First-principles data

Q: What does DFT-r2SCAN give for Lu₂SnS₄ [Fd-3m]?
A: The volume is 26.2 Å³ per atom.

Task: estimate the DFT-r2SCAN result for RbKGa₂H₄ [Amm2].
Answer: energy of formation -0.30 eV per atom

Q: What does DFT-r2SCAN give for InHf₂NbO₈ [P1]?
A: The energy above competing phases is 40 meV/atom and the cohesive energy is 6.81 eV/atom.

Task: estimate the DFT-r2SCAN result for ThMn₂B₂ [Fddd].
Answer: density 8.60 g/cm³, cohesive energy 5.18 eV/atom and states at Fermi level 0.526 per eV per atom